First-principles data

Within ωB97M-V/SMD//B3LYP-D4 with no outer waters, [Ru(NO3)2(H2O)4] in aqueous solution (octahedral, singlet, ligand bound by 2 O; ligand, in any protonation state: nitrate) is found to have an IAO charge on Ru of 0.91 e, an average IAO charge per NO3 ligand of -0.74 e, a mean net charge per inner-sphere water molecule in the intrinsic atomic orbital basis of 0.14 e and an intrinsic atomic orbital (IAO) charge of the most positive hydrogen of 0.436 e.

Within ωB97M-V/SMD//B3LYP-D4 with no outer waters, [Ru(SO4)(OH)(H2O)4]⁻ in aqueous solution (octahedral, singlet, ligand bound by 1 sulfuryl O; ligand, in any protonation state: sulfate) is found to have an IAO charge on Ru of 0.88 e, a total IAO charge on coordinated SO4 of -1.61 e, a mean net charge per inner-sphere water molecule in the intrinsic atomic orbital basis of 0.11 e, a q_IAO(OH ligand) of -0.70 e and an intrinsic atomic orbital (IAO) charge of the most positive hydrogen of 0.432 e.

[Ru(C2O4)2(OH)(H2O)]²⁻ in aqueous solution (octahedral, doublet, ligand bound by 4 carboxyl O; ligand, in any protonation state: oxalate) was studied in ωB97M-V/SMD//B3LYP-D4 with no outer waters, where its IAO charge on Ru equals 1.30 e, its mean intrinsic atomic orbital charge per oxalate ligand equals -1.47 e, its q_IAO(H2O ligand) equals 0.17 e, its q_IAO(OH ligand) equals -0.54 e, its intrinsic atomic orbital (IAO) charge of the most positive hydrogen equals 0.439 e and its spin population ρs(Ru) equals 0.87.